Calculated properties

| Formula | System | Method | Remark | Shortest bond from adsorbate Cu to surface Cu [Å] | d_min(Cu–Al), adsorbate Cu to surface Al [Å] | d_min(C–Al), adsorbate C to surface Al [Å] | d_min(O–Al), adsorbate O to surface Al [Å] | Largest C-C bond length inside the adsorbate [Å] | Longest intra-adsorbate C-O bond length [Å] |
|---|---|---|---|---|---|---|---|---|---|
| Cu(acac)2 adsorbed on Al-terminated θ-CuAl2(001) precovered with 1.6 acac per nm² | 1.83 nm² cell, acac: acetylacetonate | rev-vdW-DF2 | the surface itself rearranges; the layer rearranges into a higher form than its reference, and a lower one may exist; it may split as it lands | 2.38 | 2.51 | 2.07 | 1.81 | 1.54 | 1.52 |